Computed values

Crystal & Space group & Case & Method & Remark & Result & lab value \\
\hline
rhombohedral Hf1 Ni2 Sb2 Sr1 & R3m, #160 & neutral $\mathrm{Sb_{Hf}}$ defect, 24 atoms per supercell, pure elements as reference & PBEsol & - & formation enthalpy 2.37 eV & - \\
sinoite (disilicon dinitride oxide) & - & (010) facet, thickness t = 11.0 Å & PBEsol & - & ionisation energy 6.62 eV & - \\
CuPt-ordered InGaSb$_{2}$ & - & $\mathrm{Cd_{In}}$ defect, 1 in every 7 substituted & RPBE & - & substitution energy E$_{sub}$ 0.57 eV & - \\
GeSi2O6 & C2 & neutral Si vacancy, 36-atom cell & PBEsol & doubtful & total spin magnetic moment of the cell 4 Bohr magnetons & - \\
Heusler-type trimanganese silicide & - & - & PBE & doubtful & density of states N(E) averaged over approximately E$_{F}$ ± 0.4 eV 0.775 states/eV per atom; DOS spin polarization near E$_{F}$ 81.60 %; maximum atom-resolved spin moment 2.523 Bohr magnetons & ordered moment = 0.2 μB (Heusler type, for Mn, Mn II site, approximate) \\
tetragonal C1 Ge2 O2 & I$\bar{4}$m2, #119 & two-dimensional (2D) nanosheet, layer count 4 & LDA & - & ionisation energy 7.87 eV & - \\
trigonal Mo1 S1 Se1 & P$\bar{3}$m1, #164 & neutral $\mathrm{Mo_{i}}$ defect, 24 atoms per supercell, pure elements as reference & SCAN & doubtful: it includes the strain energy of another functional's geometry & formation enthalpy 2.06 eV & - \\
orthorhombic Ge2 Si2 Ti1 V1 & F222, #22 & - & PBEsol & doubtful: it includes the strain energy of another functional's geometry & enthalpy of formation -0.47 eV atom⁻¹ & - \\
orthorhombic Cd7 Hg1 Se6 Te2 & Amm2, #38 & $\mathrm{Cl_{Se}}$ defect (site 4 of 4), 1 in every 12 substituted & PBEsol & - & lattice parameter along the a axis 4.413 angstrom; b 17.53 angstrom; lattice parameter c 12.41 angstrom; ⟨d⟩ from the doped site to its 4 NNs 2.805 angstrom; lattice volume change on a per-atom basis 1.242 % & - \\
monoclinic Cl2 Nb1 S2 & C2/m, #12 & two-dimensional (2D) nanosheet, 1L nanosheet & optB88-vdW & - & cleavage energy E$_{cl}$ 0.38 J/m^2 & - \\
SrCaPCl & P4/mmm & - & PBE & doubtful: the gap is so narrow that the bands may be inverted & electron effective mass m* 0.16 m₀ & - \\
monoclinic Al6 As5 In2 N3 & Pm, #6 & - & r²SCAN & - & mean shortest distance from Al to any other atom 1.970 angstrom & - \\
rhombohedral Bi2 S1 Se1 Te1 & R3m, #160 & two-dimensional (2D) nanosheet, 1L nanosheet & RPBE+D3 & - & calculated lowest direct bandgap 1.190 eV & - \\
trigonal Al1 As2 Ga1 & P3m1, #156 & - & PBEsol & - & lattice parameter along the a axis 4.011 angstrom; lattice parameter c 13.20 angstrom; D$_{calc}$ 4.453 g/cm³; average nearest-neighbor distance ⟨d$_{NN}$⟩ 2.460 angstrom; smallest interatomic separation 2.456 angstrom & - \\
trigonal As1 In3 N1 Sb1 (11$\bar{2}$0) & P3m1, #156 & thickness t = 6.3 Å & PBEsol & - & calculated lowest direct bandgap 0.509 eV & - \\
zinc blende aluminum arsenide (110) & - & thickness t = 6.1 Å & vdW-DF-C09 & - & ionisation energy 5.29 eV & AlAs (F-43m): ionisation energy = 6 eV \\
rhombohedral germanium monosulfide & R3m, #160 & neutral $\mathrm{V_{Ge}}$ defect, 32-atom host supercell, Ge-rich regime & AM05 & doubtful: it includes the strain energy of another functional's geometry & formation enthalpy 0.39 eV & - \\
tetragonal silver indium telluride & I$\bar{4}$2d, #122 & neutral $\mathrm{V_{Te}}$ defect, 32 atoms per supercell, pure elements as reference & PET-OMat-S (machine-learned potential) & - & formation enthalpy 1.69 eV & - \\
trigonal Mo1 Nb1 S2 Se2 & P3m1, #156 & neutral $\mathrm{V_{Se}}$ defect (next to 3 Mo), cell size N$_{atoms}$ = 24 & r²SCAN+D3(BJ) & doubtful & density of states N(E) averaged over approximately E$_{F}$ ± 0.4 eV 0.463 states/eV per atom & - \\
monoclinic Al2 As2 Ga1 P1 & Cm, #8 & - & PBE & - & V/N 22.6 Å^3/atom & - \\
trigonal As1 Br1 Cd2 (11$\bar{2}$0) & P3m1, #156 & thickness t = 4.4 Å & HSE06 & - & calculated bandgap 2.68 eV & - \\
hexagonal Hf3 Mg2 O8 & P6$_{3}$mc, #186 & $\mathrm{In_{Mg}}$ defect (4-fold site), 1 in every 4 substituted & PBEsol & doubtful & substitution energy E$_{sub}$ 4.13 eV & - \\
orthorhombic Mo1 Si8 W3 (010) & Cmmm, #65 & thickness t = 3.9 Å & LDA & doubtful: it includes the strain energy of another functional's geometry & γ$_{surf}$ 2.68 J/m^2 & - \\
Hf2ZrS6 & - & neutral S vacancy (next to 2 Hf and 1 Zr) in a sheet, 27-atom cell & LDA & - & work function φ 5.28 eV & - \\
orthorhombic Hf1 Si2 Ti1 (010) & Pmc2$_{1}$, #26 & thickness t = 5.1 Å & PBE & - & γ$_{surf}$ 2.32 J/m^2 & - \\
Na3Li3ZnGa2 & Cm & - & RPBE & - & density of states N(E) averaged over approximately E$_{F}$ ± 0.4 eV 0.413 states/eV per atom & - \\
rhombohedral Mg1 O6 Si2 Zn1 & R3, #146 & - & rigid-ion Morse (force field) & - & V/N 9.2 Å^3/atom & - \\
MnS & R-3m & Sb substituting for Mn, 1 in 14 & SCAN & - & total spin magnetic moment of the cell 4 Bohr magnetons; maximum atom-resolved spin moment 4.359 Bohr magnetons & - \\
monoclinic Cd1 Se5 Sn3 Zn1 & Cm, #8 & - & PBE & - & mean nearest-neighbour (NN) distance of tin for a coordination number of 6 3.043 angstrom & - \\
InAs & - & (110) film, about 9 Å thick, with N for the outermost As & RPBE+D3(BJ) & - & ionisation energy 4.72 eV & - \\
W2S3Se & P-3m1 & neutral W vacancy (next to 3 S and 3 Se), 36-atom cell & GFN1-xTB (tight binding) & doubtful: it relaxed to a cell whose proportions differ from the given one's by over 8% & calculated width of the largest electronic gap close to E$_{F}$ 0.258 eV; calculated highest occupied to lowest unoccupied eigenvalue gap 0.000 eV & - \\
rhombohedral In1 K1 S2 (11$\bar{2}$0) & R$\bar{3}$m, #166 & thickness t = 3.9 Å & r²SCAN & - & average nearest-neighbor distance ⟨d$_{NN}$⟩ 2.675 angstrom; vertical distance between the film's topmost and bottommost nuclei 2.412 angstrom; smallest interatomic separation 2.491 angstrom & - \\